Calculated properties

chalcopyrite SnZnP2 by HSE06 -> net spin moment 0.00 μB per atom